First-principles data

We ran SCAN+rVV10 on MnFeB$_{2}$ (manganese iron boride) (I4$_{1}$md) (remark: doubtful: it includes the strain energy of another functional's geometry) and found that its energy of mixing from MnB and FeB in the I41/amd structure is -31.57 meV/atom.